Calculated properties

DFT-r2SCAN run on FeCo10B3 [Fm-3m], dilute Ag solute finished: heat of solution of Ag = 1.25 eV, heat of solution of Ag at saturation = 1.25 eV, change of volume by one atom of Ag = 6.0 Å³